DFT results

| Compound | Symmetry | System | Functional | Remark | Result |
|---|---|---|---|---|---|
| amorphous Al2O3 with 7.2 OH/nm² | - | reaction O-[C3H9Si]* + Hf(NMe2)4 → O-Hf(NMe2)3* + [C3H9Si]NMe2 (Hf(NMe2)4 = tetrakis(dimethylamido)hafnium) at a full inhibitor layer of (dimethylamino)trimethylsilane (bound by SiMe3(NMe2) + H* → SiC3H9* + C2H7N; 2.7 per nm²), 1.11 nm² surface unit cell | rev-vdW-DF2//r2SCAN+rVV10 | not checked against measurements; from a constrained structure, not a true saddle; one patch of a glass that a learned potential made; the slab has a lower form; the true top may be higher | TS energy relative to separated reactants 1.63 eV; activation energy from the adsorbed state 2.32 eV |
| gaseous RhCp(CO)(OH2) | - | name: aqua(carbonyl)(cyclopentadienyl)rhodium | ωB97X-D3(BJ) | - | minimum center–ligand bond length r(Rh–C) 1.829 angstrom; max. central atom-ligand distance d(Rh-C) 2.310 angstrom; Rh–O distance (center to ligand) 2.216 angstrom; C–Rh–Cp(centroid) angle 136 deg; C–Rh–O valence angle 94 deg; Cp(centroid)–Rh–O 130 deg |
| La in place of Al in the a-Al2O3 stack between Mo(110) electrodes, with an added 6.2 O/nm² | - | interface 1, 2.4 Å from the electrode's outer plane, site bound to 5 O, 8.9×10¹³ /cm² | DFT (PBEsol) | one site in one model; only its sign was checked against measurements | ΔΦB,n (> 0 when the effective work function increases) 0.03 eV |
| Bi + I dissociation channel of the isolated BiI molecule | - | - | ωB97M-V//ωB97X-D3(BJ) | not checked against measurements | D_0 2.06 eV |
| L12 Al3Sc(111) / 3 atomic planes of Ta-terminated rock-salt TaN(111) / L12 Al3Sc(111) junction | - | bottom layer first, near-coincidence cell with 4, 13 and 4 surface unit cells, strain no more than 2.1%, twist angles between neighbouring crystals' close-packed directions θ1 = 14°, θ2 = 14°, parallel lead orientations (no twin) | LAK + Landauer transport | the same calculation in r2SCAN missed its lab check on sharp joins of pure metals; an idealized interface | RA product 2.45 fΩ m²; mean probability of electron backscattering at the interface 56.9 %; Landauer–Büttiker conductance per unit area 0.2326 ×10¹⁵ S/m² |
| amorphous InGaZnO4 (a-InGaZnO4) | - | O atom (bonded to 1 In, 1 Ga and 2 Zn; 3.18 Å from the defect) at an O vacancy (charge +2; the missing O was bonded to 2 In and 2 Ga; nearest metals Ga at 2.2 Å, In at 2.3 Å, Ga at 2.3 Å, In at 2.7 Å and Zn at 3.0 Å) | r2SCAN meta-GGA | such values missed their lab check; a learned potential made the glass; includes a lasting rearrangement of the glass | NQCC C_Q for ¹⁷O 3.09 MHz; EFG asymmetry parameter η 0.85 |
| bare Ir(111) | - | C atom (bonded to H and 2 C, and to Ir of the surface) of intact adsorbed (1,3-cyclohexadiene)(methylcyclopentadienyl)iridium, coverage 0.98 per nm² | RPBE ΔSCF on r2SCAN+rVV10 geometries | not checked against measurements; partly dissociated, with a bond stretched by over 18% | core-level C 1s binding-energy shift (relative to C bonded to H, 2 C and Ir in gaseous Ir(MeCp)(chd), 1.42, 1.43 and 2.27 Å from its heavy neighbours, after adding the adsorbate-free surface's work function) -0.73 eV |
| BN | F-43m | P on B's site, charge +2, no free-carrier scattering, 1e20 defects/cm³ | PBEsol (partly with r2SCAN force constants) + T-matrix and Boltzmann transport | the same calculation in r2SCAN missed its lab check on dopants that give free carriers | average inverse relaxation time for phonon-defect scattering at 3 THz (mass term only) 0.065 ns⁻¹; average inverse relaxation time for phonon-defect scattering at 4 THz (mass term only) 0.23 ns⁻¹; average inverse relaxation time for phonon-defect scattering at 6 THz (mass term only) 1.5 ns⁻¹; average inverse relaxation time for phonon-defect scattering at 8 THz (mass term only) 7.4 ns⁻¹; average inverse relaxation time for phonon-defect scattering at 12 THz (mass term only) 120 ns⁻¹; average inverse relaxation time for phonon-defect scattering at 16 THz (mass term only) 79 ns⁻¹ |
| amorphous Si3N4 with 4.3 NH2 and 4.3 NH per nm², carrying the product of N-H* + Mo(NtBu)2(NMe2)2 → N-Mo(NtBu)2(NMe2)* + HNMe2 | - | reaction Mo(NtBu)2(NMe2)* + H2 → MoH(NtBu)2* + HNMe2, 2.33 nm² surface unit cell | HSE06-D3(BJ)//r2SCAN+rVV10 | not checked against measurements; its edge-sharing tetrahedra may be unusually reactive; one patch of a glass that a learned potential made; the reference surface relaxed to a lower form; the slab has a lower form | TS energy relative to separated reactants 1.27 eV; ΔE_rxn (separated reactants → adsorbed products) 0.09 eV; reaction energy to the fully separated products, referenced to the separated reactants 0.65 eV; energy cost of desorbing the volatile by-product 0.56 eV |
| baddeleyite-type HfO2 | - | C interstitial (C_i), μ_tot(q = +2) = 0 μB, μ_tot(q = +1) = 1 μB | HISS | such values missed their lab check | Eem for electron capture at q = +2 (vertical, if radiative) 0.97 eV; optical ionization energy (vertical) for electron detrapping from charge +1 4.23 eV |
| RhFCl + Cl⁻ channel of DEA to gaseous RhFCl2 | - | - | CCSD(T)//ωB97X-D3(BJ) | not checked against measurements | thermochemical threshold Eth(0 K) -1.50 eV |
| amorphous SiBCN with 8 at.% H (Si28B24N54C8H10 model) | - | one triplet O2 molecule, static structure, most stable location in one simulation box, center-to-nearest-atom distance in undisturbed glass: 2.82 Å, shortest contact: O···H 2.57 Å | r2SCAN+rVV10 | the glass is a bond-switching model; the search can miss sites where the gas takes an electron or reacts | largest harmonic wavenumber of the guest species with the host immobilized 1620 cm-1; 2nd highest harmonic frequency of the guest (host atoms fixed) 70 cm-1; harmonic wavenumber ν̃ of the 3rd highest guest mode in a rigid glass matrix 50 cm-1; 4th highest harmonic vibrational wavenumber of the guest in the rigid glass 40 cm-1 |
| dissociation of adsorbed CF2O into adsorbed CF2 and O on W(110) | - | - | harmonic transition-state theory on optB88-vdW//rev-vdW-DF2 | the same calculation in rev-vdW-DF2 missed its lab check on barriers | log10 kf(200 °C) in s⁻¹ 12.7; log10 kf(300 °C) in s⁻¹ 12.8; log10 kf(400 °C) in s⁻¹ 12.8; log10 of the backward rate constant in site⁻¹ s⁻¹ at 300 °C and unit coverages 1.6; log₁₀ of the surface reaction probability per collision from the gas phase at 300 °C 0.0 |
| HfO2 in the polar orthorhombic Pca2_1 structure with Gd replacing 12.5% and Ge replacing 6.25% of the cations, charge-balanced by vacancies on 3.12% of the O sites | - | fully relaxed, single Hf26Gd4Ge2O62 SQS | r2SCAN+rVV10 | - | density ρ 9.796 g/cm^3; effective polar phonon frequency 288 cm-1 |
| amorphous Ta2O5 with 4.7 OH/nm² | - | reaction [C2H3O2]* + MoCl5 → Cl* + [C2H3O2]MoCl4* at a full inhibitor layer of acetic acid (bound by AcOH + OH* → C2H3O2* + H2O; 3.9 per nm²), less one molecule per cell,, 1.27 nm² surface unit cell | rev-vdW-DF2//r2SCAN+rVV10 | not checked against measurements; in the adsorbed product the ligand only bridges to the surface; one patch of a glass that a learned potential made; other bonds change too; the slab has a lower form | ΔE_rxn (separated reactants → adsorbed products) -1.28 eV |
| bcc Mo(001) / Si-terminated C11b MoSi2(001) junction | - | bottom layer first, strain at most 0.8%, close-packed rows parallel | DFT (PBEsol) | the same calculation in r2SCAN missed its lab check; an idealized interface | work of adhesion between lower molybdenum and upper MoSi2 5.49 J/m^2 |